Relaxed structures from a DFT study of Ga on Mo's site in free-standing monolayer 2H-MoTe2

They can include metastable forms and reference structures, such as a clean host or a free molecule. Learned potentials proposed many of the starting structures, and made any amorphous part.

A slab (GaMo35Te72, charge -2, net moment 1 μB), relaxed in HSE06:
108
Lattice="21.0747 0 0 -10.5374 18.2512 0 0 0 20" pbc="T T F"
Te -1.764 5.176 8.141
Te 5.171 17.191 8.14
Te 3.499 2.026 8.242
Te 7.028 2.015 8.222
Te 10.539 2.027 8.209
Te 14.056 2.014 8.218
Te 5.258 5.078 8.222
Te 8.778 5.068 8.217
Te 12.3 5.066 8.222
Te 15.821 5.072 8.219
Te 1.763 5.16 8.171
Te -3.514 8.137 8.211
Te 0.002 8.144 8.222
Te 3.514 8.139 8.203
Te 7.023 8.113 8.212
Te 10.537 8.115 8.217
Te 14.052 8.111 8.209
Te -5.247 11.14 8.201
Te 5.245 11.139 8.202
Te -1.748 11.16 8.2
Te 1.746 11.159 8.204
Te 8.768 11.159 8.221
Te 12.307 11.158 8.222
Te -6.954 14.144 8.155
Te 6.949 14.143 8.169
Te -3.49 14.183 8.224
Te -0.002 14.185 8.2
Te 3.484 14.177 8.221
Te 10.533 14.209 8.241
Te -8.666 17.171 8.236
Te -5.188 17.202 8.155
Te -1.734 17.226 8.201
Te 1.733 17.226 8.211
Te 8.647 17.163 8.248
Te 17.608 2.002 8.281
Te -0.002 2.177 8.255
Mo 10.533 0.001 9.998
Mo 5.281 3.048 9.998
Mo 8.792 3.036 9.998
Mo 12.293 3.027 9.999
Mo 15.793 3.05 10
Mo 1.805 3.231 10.001
Mo -1.77 3.289 10.002
Mo -3.493 6.123 10
Mo -0.014 6.118 10.001
Mo 3.499 6.14 9.999
Mo 7.022 6.091 9.999
Mo 10.537 6.084 9.999
Mo 14.063 6.092 9.999
Mo -5.271 9.13 9.998
Mo 5.263 9.129 9.999
Mo 8.773 9.125 9.998
Mo 12.304 9.12 9.998
Mo -1.759 9.155 9.999
Mo 1.766 9.151 10
Mo -3.495 12.145 9.998
Mo 3.495 12.146 9.999
Mo -6.97 12.157 9.997
Mo -0.004 12.17 9.999
Mo 6.969 12.151 9.999
Mo 10.538 12.155 9.996
Mo -8.635 15.068 9.991
Mo 8.64 15.073 9.998
Mo -5.252 15.2 9.995
Mo -1.728 15.205 9.998
Mo 1.729 15.197 9.999
Mo 5.231 15.204 9.999
Mo 6.803 18.14 10
Ga -10.519 18.24 9.981
Mo -6.83 18.197 9.991
Mo -3.475 18.21 9.997
Mo 3.487 18.215 9.999
Te 17.607 2.001 11.72
Te 10.537 14.211 11.749
Te -8.683 17.181 11.725
Te 8.649 17.167 11.745
Te 3.501 2.02 11.751
Te 7.028 2.014 11.773
Te 10.539 2.027 11.788
Te 14.055 2.014 11.78
Te -0.004 2.18 11.751
Te 5.258 5.076 11.775
Te 8.778 5.068 11.78
Te 12.3 5.066 11.776
Te 15.821 5.073 11.78
Te 1.764 5.16 11.83
Te -3.515 8.138 11.787
Te 0.002 8.145 11.778
Te 3.514 8.139 11.796
Te 7.023 8.113 11.785
Te 10.538 8.116 11.78
Te 14.051 8.112 11.788
Te -5.248 11.142 11.794
Te 5.246 11.139 11.796
Te -1.749 11.161 11.797
Te 1.745 11.16 11.794
Te 8.77 11.16 11.774
Te 12.307 11.159 11.772
Te -6.957 14.149 11.833
Te 6.951 14.144 11.828
Te -3.493 14.184 11.769
Te -0.003 14.186 11.797
Te 3.484 14.177 11.777
Te -5.194 17.202 11.833
Te -1.736 17.226 11.794
Te 1.732 17.227 11.787
Te -1.765 5.178 11.86
Te 5.171 17.19 11.858

A slab (GaMo35Te72, charge -2, net moment 3 μB), relaxed in HSE06:
108
Lattice="21.0747 0 0 -10.5374 18.2512 0 0 0 20" pbc="T T F"
Te -0.052 2.315 8.004
Te -8.559 17.049 8.004
Te 3.53 2.039 8.116
Te -1.796 5.221 8.095
Te 1.768 5.161 8.142
Te -6.914 14.087 8.094
Te -5.184 17.203 8.142
Te 7.049 2.021 8.195
Te 10.552 2.023 8.229
Te 5.274 5.095 8.195
Te 8.791 5.076 8.218
Te 12.302 5.06 8.25
Te 15.81 5.058 8.245
Te -3.525 8.142 8.222
Te 3.517 8.146 8.199
Te 7.027 8.128 8.229
Te 10.533 8.125 8.25
Te 14.044 8.109 8.229
Te 0.004 8.16 8.211
Te -5.249 11.129 8.222
Te -1.746 11.16 8.209
Te 1.753 11.169 8.228
Te 12.284 11.164 8.245
Te -3.469 14.175 8.211
Te 0.011 14.186 8.228
Te -1.724 17.225 8.199
Te 17.582 1.935 8.346
Te 14.061 1.998 8.261
Te 5.254 11.159 8.258
Te 8.76 11.179 8.262
Te 3.494 14.185 8.279
Te 6.954 14.191 8.26
Te 10.466 14.261 8.346
Te 1.753 17.223 8.257
Te 5.229 17.179 8.26
Te 8.834 17.269 8.56
Ga 0.471 0.272 9.646
Mo 5.262 3.038 9.942
Mo 1.805 3.135 9.879
Mo -1.784 3.328 9.943
Mo -8.547 15.043 9.943
Mo -6.92 18.247 9.879
Mo 8.786 3.045 9.997
Mo 12.294 3.023 10.031
Mo 15.784 3.052 10.044
Mo -3.495 6.123 10.005
Mo -0.023 6.111 9.961
Mo 3.502 6.124 9.974
Mo 7.029 6.088 9.997
Mo 10.533 6.082 10.019
Mo 14.059 6.097 10.024
Mo 1.768 9.142 10.003
Mo 5.255 9.112 10.019
Mo 8.765 9.137 10.031
Mo 12.309 9.128 10.024
Mo 15.799 9.122 10.017
Mo -1.759 9.152 10.004
Mo 3.481 12.149 10.045
Mo 10.534 12.145 10.044
Mo -6.982 12.164 10.005
Mo -3.491 12.152 10.004
Mo -0.012 12.161 10.019
Mo -5.256 15.177 9.961
Mo -1.736 15.212 10.003
Mo 1.724 15.192 10.045
Mo -3.483 18.223 9.973
Mo -0.018 18.247 10.019
Mo 6.981 12.162 10.062
Mo 5.21 15.176 10.104
Mo 3.485 18.217 10.062
Mo 8.568 15.104 10.163
Mo 6.827 18.121 10.163
Te -0.067 2.051 11.597
Te -8.794 17.169 11.596
Te 3.474 2.006 11.682
Te 6.997 2.02 11.746
Te 1.747 5.061 11.734
Te 5.247 5.051 11.745
Te -5.281 17.234 11.734
Te 10.519 2.028 11.802
Te 14.05 2.023 11.828
Te 17.631 2.05 11.76
Te 8.769 5.063 11.792
Te 12.296 5.068 11.8
Te 15.825 5.086 11.805
Te -1.747 5.167 11.843
Te -3.51 8.132 11.798
Te 0.006 8.116 11.767
Te 3.499 8.099 11.798
Te 7.015 8.097 11.802
Te 10.537 8.116 11.8
Te 14.052 8.114 11.816
Te -5.25 11.147 11.798
Te 1.728 11.136 11.817
Te 5.234 11.114 11.826
Te -1.759 11.152 11.809
Te 8.776 11.157 11.828
Te 12.317 11.163 11.805
Te -6.936 14.156 11.843
Te -3.506 14.199 11.767
Te -0.03 14.18 11.817
Te 10.59 14.245 11.76
Te -1.774 17.233 11.798
Te 1.704 17.228 11.826
Te 3.442 14.155 11.853
Te 6.901 14.103 11.959
Te 8.579 17.122 11.996
Te 5.126 17.178 11.959

A slab (GaMo35Te72, charge -2, net moment 1 μB), relaxed in HSE06:
108
Lattice="21.0747 0 0 -10.5374 18.2512 0 0 0 20" pbc="T T F"
Te -0.028 2.319 8.05
Te -8.548 17.067 8.047
Te -1.791 5.204 8.145
Te 1.775 5.193 8.146
Te -6.924 14.096 8.148
Te 3.525 2.033 8.177
Te 7.048 2.016 8.226
Te 5.269 5.097 8.225
Te 8.786 5.073 8.249
Te -3.521 8.144 8.244
Te 0.002 8.161 8.244
Te 3.521 8.157 8.23
Te -5.244 11.129 8.243
Te -1.742 11.162 8.24
Te -3.469 14.174 8.245
Te -5.157 17.194 8.152
Te -1.714 17.223 8.232
Te 10.551 2.023 8.255
Te 14.052 2.003 8.287
Te 17.554 1.959 8.324
Te 12.299 5.063 8.27
Te 15.81 5.065 8.269
Te 7.026 8.125 8.254
Te 10.534 8.119 8.269
Te 14.049 8.11 8.257
Te 1.757 11.173 8.254
Te 5.254 11.16 8.273
Te 8.759 11.167 8.285
Te 12.292 11.157 8.268
Te 0.017 14.188 8.255
Te 3.505 14.192 8.304
Te 6.969 14.186 8.283
Te 10.474 14.215 8.315
Te 1.756 17.223 8.275
Te 5.238 17.197 8.29
Te 8.814 17.254 8.527
Ga 0.397 0.236 9.658
Mo 1.804 3.215 9.917
Mo -6.865 18.205 9.92
Mo 5.274 3.047 9.975
Mo 8.787 3.037 10.026
Mo -1.812 3.274 9.965
Mo -3.496 6.133 10.031
Mo -0.006 6.109 9.992
Mo 3.498 6.136 10.004
Mo 7.023 6.091 10.025
Mo 10.535 6.082 10.044
Mo 14.055 6.093 10.048
Mo -5.268 9.126 10.044
Mo 5.262 9.126 10.045
Mo 12.305 9.124 10.047
Mo -1.762 9.153 10.033
Mo 1.768 9.15 10.032
Mo -3.492 12.149 10.033
Mo -6.974 12.153 10.03
Mo -0.003 12.167 10.047
Mo -8.615 15.047 9.96
Mo -5.249 15.193 9.992
Mo -1.729 15.207 10.034
Mo -3.478 18.214 10.005
Mo -0.004 18.247 10.046
Mo 12.289 3.031 10.055
Mo 15.792 3.05 10.062
Mo 8.769 9.126 10.053
Mo 10.536 12.148 10.058
Mo 3.492 12.152 10.068
Mo 6.977 12.158 10.08
Mo 1.731 15.2 10.069
Mo 5.235 15.191 10.114
Mo 3.482 18.216 10.082
Mo 8.632 15.097 10.157
Mo 6.865 18.175 10.165
Te -0.039 2.06 11.609
Te -8.779 17.187 11.611
Te 3.477 2.007 11.695
Te 7.001 2.016 11.777
Te 10.522 2.028 11.83
Te 14.047 2.026 11.844
Te 17.604 2.063 11.807
Te -1.744 5.145 11.846
Te 1.754 5.098 11.796
Te 5.245 5.057 11.777
Te 8.768 5.063 11.815
Te 12.295 5.07 11.829
Te 15.824 5.088 11.825
Te -3.508 8.133 11.83
Te 0.004 8.118 11.794
Te 3.506 8.114 11.824
Te 7.017 8.099 11.829
Te 10.538 8.113 11.828
Te 14.053 8.113 11.836
Te -5.248 11.146 11.83
Te 1.737 11.144 11.845
Te -1.754 11.155 11.836
Te 8.777 11.152 11.842
Te 12.317 11.159 11.823
Te -6.957 14.166 11.841
Te -3.506 14.195 11.795
Te -0.018 14.184 11.846
Te 10.587 14.21 11.804
Te -5.248 17.223 11.794
Te -1.76 17.231 11.825
Te 5.24 11.122 11.856
Te 3.464 14.168 11.867
Te 8.62 17.141 11.944
Te 1.715 17.229 11.857
Te 6.932 14.114 11.952
Te 5.152 17.196 11.953

A slab (GaMo35Te72, charge +1, net moment 2 μB), relaxed in HSE06:
108
Lattice="21.0747 0 0 -10.5374 18.2512 0 0 0 20" pbc="T T F"
Te -1.759 5.153 8.116
Te 1.758 5.153 8.117
Te 3.553 2.028 8.226
Te 7.047 2.028 8.215
Te 10.537 2.03 8.201
Te 14.027 2.028 8.215
Te 17.52 2.028 8.225
Te 5.263 5.092 8.222
Te 8.781 5.073 8.215
Te 12.292 5.073 8.215
Te 15.81 5.093 8.221
Te -3.524 8.132 8.205
Te -0.001 8.115 8.244
Te 3.522 8.131 8.206
Te 7.03 8.113 8.202
Te 10.537 8.107 8.207
Te 14.045 8.114 8.203
Te -5.259 11.141 8.202
Te 5.259 11.14 8.202
Te 8.774 11.137 8.214
Te 12.301 11.137 8.214
Te -1.752 11.154 8.202
Te 1.752 11.154 8.202
Te -6.997 14.154 8.193
Te -3.503 14.18 8.223
Te 0 14.184 8.206
Te 3.503 14.18 8.222
Te 6.997 14.153 8.192
Te 10.537 14.151 8.19
Te -8.58 17.199 8.184
Te -5.17 17.206 8.162
Te -1.733 17.229 8.206
Te 1.732 17.229 8.206
Te 5.17 17.206 8.162
Te 8.581 17.199 8.184
Te 0.001 1.977 8.635
Mo 10.537 0.008 10
Mo 8.797 3.038 10
Mo 12.278 3.039 10
Mo 5.298 3.059 10
Mo 15.776 3.061 10
Mo 1.914 3.304 10
Mo 19.161 3.304 10
Mo -0.001 6.027 10
Mo -3.473 6.111 10
Mo 3.471 6.109 10
Mo 7.022 6.1 10
Mo 10.537 6.088 10
Mo 14.052 6.1 10
Mo -1.781 9.141 10
Mo 1.779 9.143 10
Mo 5.279 9.124 10
Mo 8.78 9.113 9.999
Mo 12.294 9.113 9.999
Mo 15.795 9.124 10
Mo -6.999 12.144 9.999
Mo -3.507 12.147 10
Mo 3.506 12.147 10
Mo 6.999 12.144 9.999
Mo 10.537 12.149 9.999
Mo 0 12.16 10
Mo 8.743 15.084 9.998
Mo 12.331 15.084 9.999
Mo -5.265 15.217 10
Mo -1.741 15.204 10
Mo 1.741 15.204 10
Mo 5.265 15.216 9.999
Ga 10.538 17.142 9.998
Mo -6.821 18.219 10
Mo -3.484 18.229 10
Mo 3.483 18.228 9.999
Mo 6.822 18.22 9.999
Te 0 1.976 11.364
Te 3.553 2.028 11.774
Te 7.047 2.028 11.786
Te 10.537 2.03 11.799
Te 14.027 2.027 11.784
Te 17.52 2.027 11.773
Te 5.263 5.092 11.779
Te 8.782 5.073 11.785
Te 12.292 5.073 11.785
Te 15.81 5.093 11.779
Te -3.524 8.132 11.795
Te -0.001 8.115 11.756
Te 3.523 8.132 11.794
Te 7.03 8.113 11.797
Te 10.537 8.108 11.792
Te 14.044 8.114 11.797
Te -5.259 11.141 11.798
Te 5.259 11.141 11.797
Te 8.774 11.137 11.784
Te 12.3 11.138 11.784
Te -1.752 11.154 11.798
Te 1.752 11.155 11.798
Te -6.998 14.154 11.806
Te -3.504 14.18 11.777
Te 0 14.184 11.794
Te 3.503 14.18 11.777
Te 6.998 14.153 11.805
Te 10.537 14.151 11.807
Te -8.581 17.199 11.813
Te -5.171 17.206 11.838
Te -1.732 17.229 11.794
Te 1.732 17.229 11.794
Te 5.171 17.205 11.836
Te 8.581 17.199 11.813
Te -1.76 5.153 11.883
Te 1.758 5.153 11.884

A slab (GaMo35Te72, net moment 1 μB), relaxed in HSE06:
108
Lattice="21.0747 0 0 -10.5374 18.2512 0 0 0 20" pbc="T T F"
Te 0.017 2.302 8.078
Te -1.779 5.19 8.133
Te 6.949 14.108 8.145
Te 8.552 17.085 8.072
Te 5.154 17.197 8.13
Te 10.527 2.028 8.236
Te 14.028 2.02 8.215
Te 17.555 2.033 8.172
Te 5.274 5.073 8.247
Te 8.781 5.065 8.249
Te 12.289 5.071 8.238
Te 15.802 5.095 8.212
Te 1.793 5.179 8.151
Te -3.524 8.149 8.223
Te 0.001 8.149 8.234
Te 3.523 8.14 8.227
Te 7.03 8.108 8.239
Te 10.54 8.111 8.247
Te 14.045 8.119 8.235
Te 5.251 11.131 8.227
Te 8.781 11.145 8.246
Te -5.258 11.153 8.246
Te -1.758 11.17 8.237
Te 1.745 11.162 8.228
Te -6.981 14.175 8.25
Te -0.014 14.192 8.236
Te 3.483 14.179 8.237
Te -5.233 17.21 8.25
Te 1.719 17.231 8.225
Te 3.531 1.987 8.275
Te 7.03 2.015 8.264
Te 12.308 11.153 8.262
Te -3.514 14.198 8.283
Te 10.584 14.197 8.272
Te -1.753 17.23 8.251
Te -8.732 17.205 8.426
Ga 20.845 0.135 9.67
Mo -1.805 3.221 9.922
Mo 6.843 18.207 9.918
Mo 10.536 0.007 10.032
Mo 8.79 3.037 10.038
Mo 12.289 3.034 10.017
Mo 15.8 3.049 9.972
Mo 5.278 3.053 10.041
Mo 1.83 3.229 9.964
Mo -3.501 6.116 9.998
Mo 0.001 6.088 9.985
Mo 3.506 6.125 10.018
Mo 7.026 6.09 10.032
Mo 10.538 6.082 10.031
Mo 14.055 6.09 10.016
Mo -1.766 9.146 10.019
Mo 1.767 9.146 10.019
Mo 5.273 9.124 10.028
Mo 8.776 9.12 10.031
Mo 12.301 9.118 10.036
Mo 15.8 9.125 10.03
Mo 3.503 12.149 10.02
Mo -3.504 12.151 10.045
Mo 0 12.17 10.031
Mo 6.988 12.155 10.017
Mo 10.532 12.153 10.039
Mo 8.656 15.043 9.96
Mo -1.737 15.21 10.047
Mo 1.734 15.211 10.021
Mo 5.274 15.211 9.985
Mo 3.496 18.223 10
Mo -6.988 12.16 10.05
Mo -8.675 15.076 10.116
Mo -5.272 15.211 10.079
Mo -6.86 18.224 10.116
Mo -3.493 18.224 10.053
Te 0.03 2.074 11.602
Te 8.77 17.191 11.594
Te 17.596 2.008 11.697
Te 7.03 2.028 11.825
Te 10.549 2.032 11.823
Te 14.069 2.02 11.778
Te 3.49 2.058 11.812
Te -1.757 5.106 11.806
Te 1.758 5.135 11.826
Te 5.261 5.089 11.814
Te 8.783 5.071 11.82
Te 12.304 5.063 11.805
Te 15.822 5.06 11.779
Te -3.512 8.115 11.809
Te -0.001 8.115 11.782
Te 3.514 8.131 11.818
Te 7.026 8.111 11.823
Te 10.537 8.108 11.819
Te 14.053 8.1 11.82
Te -5.25 11.13 11.837
Te -1.744 11.149 11.828
Te 5.255 11.144 11.818
Te 8.761 11.149 11.813
Te 12.297 11.146 11.821
Te 1.755 11.157 11.82
Te -3.487 14.18 11.832
Te 0.012 14.189 11.829
Te 3.514 14.198 11.78
Te 6.973 14.164 11.829
Te 10.5 14.196 11.811
Te -1.728 17.235 11.838
Te 1.756 17.236 11.81
Te 5.244 17.22 11.807
Te -6.958 14.127 11.911
Te -8.602 17.129 11.928
Te -5.183 17.212 11.914

A slab (GaMo35Te72, charge -1, net moment 2 μB), relaxed in HSE06:
108
Lattice="21.0747 0 0 -10.5374 18.2512 0 0 0 20" pbc="T T F"
Te 0.019 2.315 8.046
Te 8.539 17.067 8.032
Te -1.78 5.2 8.143
Te 6.931 14.098 8.141
Te 5.152 17.194 8.149
Te 14.021 2.02 8.223
Te 17.536 2.042 8.159
Te 12.287 5.075 8.249
Te 15.8 5.103 8.222
Te 1.792 5.178 8.167
Te 3.523 8.134 8.248
Te -3.522 8.158 8.229
Te 0.002 8.154 8.247
Te 1.745 11.158 8.241
Te 3.472 14.173 8.244
Te 1.713 17.226 8.233
Te 3.521 1.976 8.309
Te 7.025 2.01 8.283
Te 10.522 2.025 8.257
Te 5.274 5.062 8.275
Te 8.779 5.065 8.27
Te 7.031 8.107 8.257
Te 10.541 8.119 8.272
Te 14.046 8.127 8.252
Te 5.252 11.128 8.252
Te -5.254 11.157 8.27
Te -1.755 11.171 8.254
Te 8.788 11.154 8.266
Te 12.314 11.165 8.278
Te -6.962 14.173 8.263
Te -3.506 14.195 8.3
Te -0.016 14.188 8.256
Te 10.589 14.228 8.326
Te -5.241 17.205 8.289
Te -1.757 17.227 8.271
Te -8.762 17.212 8.487
Ga 20.743 0.188 9.604
Mo -1.815 3.211 9.909
Mo 6.868 18.218 9.906
Mo 12.287 3.039 10.027
Mo 15.796 3.051 9.971
Mo 1.811 3.222 9.977
Mo -3.502 6.135 10.004
Mo 0.009 6.095 9.994
Mo 3.499 6.117 10.037
Mo 10.54 6.082 10.047
Mo 14.049 6.094 10.026
Mo -5.265 9.124 10.044
Mo -1.767 9.146 10.033
Mo 1.766 9.148 10.036
Mo 5.274 9.116 10.047
Mo 3.494 12.15 10.035
Mo 0.004 12.163 10.047
Mo 6.991 12.165 10.033
Mo 8.601 15.068 9.965
Mo 1.734 15.21 10.034
Mo 5.261 15.186 9.991
Mo 0 18.249 10.047
Mo 3.479 18.22 10.005
Mo 5.28 3.039 10.068
Mo 8.782 3.036 10.057
Mo 7.027 6.093 10.053
Mo 8.77 9.125 10.05
Mo 12.306 9.131 10.054
Mo 10.543 12.148 10.059
Mo -6.983 12.16 10.074
Mo -3.493 12.153 10.065
Mo -8.608 15.085 10.148
Mo -5.25 15.191 10.107
Mo -1.736 15.205 10.067
Mo -3.485 18.228 10.078
Mo -6.872 18.208 10.157
Te 0.022 2.047 11.593
Te 8.802 17.2 11.587
Te 17.589 2.009 11.693
Te 10.552 2.03 11.832
Te 14.073 2.02 11.779
Te 3.471 2.063 11.831
Te -1.76 5.094 11.796
Te 1.746 5.13 11.837
Te 5.258 5.084 11.83
Te 8.785 5.071 11.837
Te 12.308 5.064 11.819
Te 15.825 5.059 11.778
Te -3.508 8.114 11.825
Te -0.003 8.112 11.795
Te 3.51 8.126 11.833
Te 7.026 8.112 11.845
Te 10.539 8.114 11.831
Te 14.056 8.101 11.831
Te -1.738 11.144 11.844
Te 5.255 11.146 11.826
Te 1.756 11.153 11.839
Te 8.765 11.16 11.829
Te 12.301 11.154 11.846
Te 0.017 14.185 11.843
Te 3.509 14.197 11.796
Te 10.49 14.227 11.791
Te 1.76 17.234 11.825
Te 5.257 17.227 11.787
Te 7.032 2.025 11.852
Te -5.242 11.124 11.853
Te -3.471 14.173 11.861
Te 6.96 14.169 11.851
Te -5.17 17.204 11.937
Te -1.722 17.231 11.857
Te -6.931 14.113 11.955
Te -8.599 17.115 11.968

A slab (GaMo35Te72, net moment 1 μB), relaxed in HSE06:
108
Lattice="21.0747 0 0 -10.5374 18.2512 0 0 0 20" pbc="T T F"
Te 1.756 5.149 8.114
Te -1.758 5.155 8.13
Te 3.544 2.026 8.237
Te 7.048 2.023 8.213
Te 10.538 2.025 8.208
Te 14.023 2.017 8.214
Te 17.514 2.031 8.222
Te 5.264 5.087 8.225
Te 8.783 5.071 8.217
Te 12.297 5.069 8.214
Te 15.819 5.085 8.237
Te -3.521 8.139 8.199
Te -0.003 8.117 8.246
Te 3.522 8.128 8.21
Te 7.031 8.111 8.203
Te 10.54 8.107 8.213
Te 14.049 8.111 8.205
Te -5.257 11.14 8.205
Te 5.258 11.141 8.207
Te 8.775 11.141 8.218
Te 12.303 11.139 8.213
Te -1.752 11.155 8.202
Te 1.75 11.151 8.2
Te -6.991 14.15 8.192
Te -3.501 14.177 8.221
Te -0.002 14.18 8.208
Te 3.497 14.176 8.223
Te 6.992 14.157 8.188
Te 10.534 14.158 8.202
Te -8.566 17.192 8.185
Te -5.161 17.201 8.16
Te -1.732 17.223 8.205
Te 1.725 17.221 8.201
Te 5.165 17.201 8.168
Te 8.599 17.211 8.197
Te -0.007 1.957 8.637
Mo 8.791 3.036 10
Mo 12.28 3.039 10
Mo 15.769 3.036 10
Mo 5.304 3.052 10
Mo 1.895 3.303 10
Mo 19.157 3.286 10
Mo 0.014 6.036 10
Mo -3.462 6.139 10
Mo 3.469 6.103 10
Mo 7.025 6.1 10
Mo 10.541 6.083 10
Mo 14.046 6.101 10
Mo -1.785 9.147 10
Mo 1.776 9.144 10
Mo 5.281 9.12 10
Mo 8.778 9.113 10
Mo 12.3 9.117 10
Mo 15.802 9.124 10
Mo -6.998 12.143 10
Mo -3.504 12.148 10
Mo 3.498 12.142 10
Mo 10.543 12.147 10
Mo 0 12.156 10
Mo 6.999 12.151 10
Mo 8.725 15.086 10
Mo 12.349 15.087 10
Mo -5.257 15.211 10
Mo -1.744 15.2 10
Mo 1.736 15.201 10
Mo 5.259 15.198 10
Ga 10.55 17.144 10.002
Mo -6.811 18.202 10
Mo -3.477 18.226 10
Mo -0.003 18.246 10
Mo 3.456 18.219 10
Mo 6.816 18.215 10
Te -0.006 1.957 11.363
Te 3.544 2.026 11.763
Te 7.048 2.023 11.787
Te 10.538 2.025 11.792
Te 14.023 2.017 11.786
Te 17.514 2.031 11.778
Te 5.264 5.087 11.775
Te 8.783 5.071 11.783
Te 12.297 5.069 11.786
Te 15.819 5.085 11.763
Te -3.521 8.139 11.801
Te -0.003 8.117 11.755
Te 3.522 8.128 11.79
Te 7.031 8.112 11.797
Te 10.54 8.107 11.787
Te 14.049 8.111 11.795
Te -5.257 11.14 11.795
Te 5.258 11.141 11.792
Te 8.775 11.141 11.781
Te 12.302 11.139 11.786
Te -1.752 11.155 11.798
Te 1.75 11.151 11.8
Te -6.991 14.15 11.807
Te -3.501 14.177 11.779
Te -0.002 14.18 11.792
Te 3.498 14.176 11.777
Te 6.992 14.157 11.811
Te 10.534 14.158 11.798
Te -8.565 17.192 11.815
Te -5.161 17.201 11.84
Te -1.732 17.223 11.795
Te 1.725 17.221 11.799
Te 5.165 17.201 11.831
Te 8.599 17.211 11.803
Te 1.756 5.15 11.886
Te -1.758 5.155 11.87

A slab (GaMo35Te72, charge -2, net moment 1 μB), relaxed in HSE06:
108
Lattice="21.0747 0 0 -10.5374 18.2512 0 0 0 20" pbc="T T F"
Te 0.019 2.303 8.047
Te -1.779 5.202 8.132
Te 1.785 5.203 8.139
Te 6.907 14.1 8.126
Te 8.536 17.075 8.055
Te 14.026 2.019 8.227
Te 17.547 2.033 8.179
Te 12.287 5.076 8.247
Te 15.802 5.1 8.225
Te 7.025 8.117 8.246
Te 14.044 8.129 8.246
Te -3.523 8.158 8.226
Te -0.004 8.165 8.238
Te 3.517 8.151 8.23
Te 5.24 11.134 8.242
Te -1.758 11.175 8.244
Te 1.738 11.166 8.232
Te -6.954 14.175 8.242
Te 3.46 14.176 8.238
Te 1.714 17.228 8.231
Te 5.146 17.192 8.153
Te 3.527 1.977 8.29
Te 7.027 2.009 8.273
Te 10.525 2.027 8.253
Te 5.264 5.076 8.26
Te 8.776 5.069 8.259
Te 10.537 8.126 8.265
Te -5.255 11.16 8.268
Te 8.779 11.168 8.256
Te 12.308 11.175 8.269
Te -3.498 14.193 8.289
Te -0.017 14.19 8.25
Te 10.584 14.256 8.338
Te -5.223 17.198 8.271
Te -1.749 17.226 8.261
Te -8.762 17.229 8.473
Ga 20.763 0.18 9.637
Mo -1.8 3.231 9.909
Mo 1.81 3.26 9.949
Mo 6.854 18.198 9.921
Mo 8.783 3.041 10.046
Mo 12.288 3.041 10.025
Mo 5.28 3.051 10.043
Mo 15.797 3.052 9.976
Mo -3.497 6.137 10.001
Mo -0.001 6.111 9.982
Mo 3.49 6.145 10.018
Mo 7.024 6.101 10.037
Mo 10.536 6.087 10.038
Mo 14.048 6.099 10.023
Mo -5.268 9.124 10.038
Mo 5.264 9.124 10.034
Mo 8.763 9.137 10.038
Mo 12.306 9.139 10.044
Mo -1.771 9.156 10.026
Mo 1.764 9.158 10.025
Mo -0.002 12.166 10.041
Mo 3.483 12.155 10.028
Mo 6.976 12.167 10.024
Mo 10.536 12.152 10.047
Mo 8.553 15.057 9.965
Mo 1.727 15.211 10.031
Mo 5.24 15.181 9.992
Mo 0 18.249 10.042
Mo 3.474 18.219 10.008
Mo -6.988 12.169 10.064
Mo -3.488 12.157 10.057
Mo -8.578 15.099 10.133
Mo -5.24 15.18 10.095
Mo -1.733 15.207 10.059
Mo -6.858 18.199 10.126
Mo -3.474 18.219 10.065
Te 0.036 2.033 11.57
Te 8.778 17.177 11.601
Te 17.601 2.01 11.689
Te 7.022 2.029 11.829
Te 10.546 2.033 11.824
Te 14.072 2.022 11.78
Te 3.472 2.066 11.791
Te -1.752 5.104 11.798
Te 1.743 5.142 11.825
Te 5.248 5.091 11.806
Te 8.776 5.076 11.823
Te 12.303 5.069 11.811
Te 15.827 5.064 11.775
Te -3.508 8.118 11.818
Te -0.004 8.121 11.784
Te 3.505 8.136 11.824
Te 7.02 8.118 11.828
Te 10.533 8.123 11.816
Te 14.052 8.108 11.825
Te -5.246 11.13 11.839
Te -1.741 11.148 11.84
Te 5.245 11.147 11.817
Te 1.749 11.156 11.831
Te 8.758 11.17 11.817
Te 12.294 11.165 11.834
Te 0.011 14.186 11.838
Te 3.494 14.194 11.796
Te 10.492 14.249 11.763
Te 1.752 17.235 11.824
Te 5.24 17.217 11.797
Te -3.468 14.174 11.854
Te 6.935 14.158 11.858
Te -8.603 17.131 11.945
Te -5.169 17.203 11.92
Te -1.722 17.233 11.851
Te -6.925 14.118 11.953
